Calculated properties

optB88-vdW//rev-vdW-DF2 gives cyclo[CH(SiCl2)CHCHCHCH] adsorbed on Si-terminated MnP-type RhSi(011) (axes b < a < c) (remark: the same calculation in rev-vdW-DF2 missed its lab check) a formation energy with HCl(g), SiH$_4$(g), CH$_4$(g) and H$_2$(g) as reference species of 1.45 eV.